Calculated properties

Crystal	Symmetry	Case	Method	Remark	Result
TiSi	Pnma	0.2 at.% excess Ti	r2SCAN + dilute-defect thermodynamics	this method missed its lab check on diffusion in compounds; uses lower magnetic states in which it wasn't relaxed	effective activation energy at 300 °C of diffusion by the Ti antisite-vacancy pair, formation plus migration (along b) 1.51 eV
Ti5Si3	P6_3/mcm	0.2 at.% excess Si	r2SCAN + dilute-defect thermodynamics	this method missed its lab check on diffusion in compounds; uses lower magnetic states in which it wasn't relaxed	effective activation energy at 300 °C of diffusion by the Ti antisite-vacancy pair, formation plus migration (along c) 9.94 eV; effective activation energy at 300 °C of diffusion by the divacancy, formation plus migration (along c) 6.14 eV; effective activation energy at 300 °C of diffusion by the Si interstitial, formation plus migration (along c) 2.52 eV; effective activation energy at 300 °C of diffusion by the Ti interstitial, formation plus migration (along c) 4.28 eV